1. PdPtNi2Ge2 in P4mm, Ga substituting for Ge (next to 4 Ni, 1 Pd and 4 Pt), 1 in 8: GGA-PBEsol density of states N(E) averaged over approximately E_F ± 0.4 eV 0.220 states/eV per atom
2. tetragonal FeCo₂Pt in P4/mmm: AM05 density of states N(E) averaged over approximately E_F ± 0.4 eV 1.072 states/eV per atom, spin polarization around the Fermi energy -41.10 %, largest single-site spin moment (m_max) 2.724 μB
3. cubic MgScNi₄ in F-43m, zinc incorporated on the nickel sublattice, site fraction 1/16: r²SCAN density of states N(E) averaged over approximately E_F ± 0.4 eV 0.731 states/eV per atom
4. La2YB6 in R-3m: LDA (VWN) density of states N(E) averaged over approximately E_F ± 0.4 eV 0.490 states/eV per atom
5. Ni3Sn-type Ti₃In, mercury incorporated on the indium sublattice, site fraction 1/6: DFT-LDA (remark: doubtful: the average over energy may be far from the value at the Fermi level itself, and can even change the other way) density of states N(E) averaged over approximately E_F ± 0.4 eV 1.345 states/eV per atom
6. orthorhombic Zr₄VC₂N₃ in Imm2: r²SCAN density of states N(E) averaged over approximately E_F ± 0.4 eV 0.393 states/eV per atom
7. PdPt2Sb2 in R-3m, In substituting for Sb, 1 in 14: optB88-vdW density of states N(E) averaged over approximately E_F ± 0.4 eV 0.402 states/eV per atom
8. orthorhombic CdSn₇O₈ in Pmm2, neutral oxygen vacancy (site 2 of 5), 32-atom supercell: vdW-DF-C09 (remark: doubtful: the average over energy may be far from the value at the Fermi level itself, and can even change the other way) density of states N(E) averaged over approximately E_F ± 0.4 eV 0.093 states/eV per atom
9. RuPd7 in Fm-3m, neutral Ru vacancy, 32-atom cell: DFT-LDA density of states N(E) averaged over approximately E_F ± 0.4 eV 1.667 states/eV per atom
10. trigonal Zr₂Pt₂Se₇Te in P3m1, tantalum incorporated on the zirconium sublattice (site 1 of 2), site fraction 1/6: HSE06+D3(BJ) density of states N(E) averaged over approximately E_F ± 0.4 eV 0.161 states/eV per atom
11. Ca2ZnGa3Al4 in P-4m2, neutral Ga vacancy (4-fold site), 30-atom cell: GGA-PBEsol density of states N(E) averaged over approximately E_F ± 0.4 eV 0.322 states/eV per atom
12. tetragonal Ca₄AgAuCu₈As₆ in I-42m: MS-PBEl density of states N(E) averaged over approximately E_F ± 0.4 eV 0.300 states/eV per atom
13. cubic Pt₃In₈Ga in Pm-3m: HSE density of states N(E) averaged over approximately E_F ± 0.4 eV 0.285 states/eV per atom
14. monoclinic PtCu₅ in C2/m: DFT-LDA density of states N(E) averaged over approximately E_F ± 0.4 eV 0.346 states/eV per atom
15. orthorhombic Ti₃GeN in Cmcm, neutral antisite germanium on the titanium sublattice (15-fold site), 30-atom supercell: HISS density of states N(E) averaged over approximately E_F ± 0.4 eV 0.392 states/eV per atom
16. CaMg11Pd in C2/m: GGA-PBEsol density of states N(E) averaged over approximately E_F ± 0.4 eV 0.474 states/eV per atom
17. monoclinic ordered SnS₁.₇₅Te₀.₂₅ in Pm, neutral tin vacancy (site 4 of 4), 24-atom supercell: HSE06+D3(BJ) density of states N(E) averaged over approximately E_F ± 0.4 eV 0.005 states/eV per atom
18. Hf2Zr10AlGaSb4 in Imm2: r²SCAN+D3(BJ)-ATM density of states N(E) averaged over approximately E_F ± 0.4 eV 0.406 states/eV per atom
19. tetragonal bismuth oxytelluride in I4/mmm, hydrogen incorporated on the oxygen sublattice, 25% H-doped: HISS (remark: doubtful: the average over energy may be far from the value at the Fermi level itself, and can even change the other way) density of states N(E) averaged over approximately E_F ± 0.4 eV 0.297 states/eV per atom
20. tetragonal Sr₂Pt₄NiSi₃ in P-4m2, neutral antisite platinum on the silicon sublattice (4-fold site), 30-atom supercell: HSE density of states N(E) averaged over approximately E_F ± 0.4 eV 0.407 states/eV per atom
21. cubic V₆IrGa in Pm-3, germanium incorporated on the gallium sublattice, site fraction 1/4: r²SCAN density of states N(E) averaged over approximately E_F ± 0.4 eV 0.903 states/eV per atom
22. Ti2Ta2Co in I4/mmm, neutral Co-on-Ta antisite, 25-atom cell: BEEF-vdW (remark: doubtful: the average over energy may be far from the value at the Fermi level itself, and can even change the other way) density of states N(E) averaged over approximately E_F ± 0.4 eV 1.050 states/eV per atom
23. fluorite-type purple gold, molybdenum incorporated on the gold sublattice, 25% Mo-doped: SCAN density of states N(E) averaged over approximately E_F ± 0.4 eV 0.437 states/eV per atom
24. orthorhombic WTiO₄ in Pmc2₁: r²SCAN density of states N(E) averaged over approximately E_F ± 0.4 eV 0.467 states/eV per atom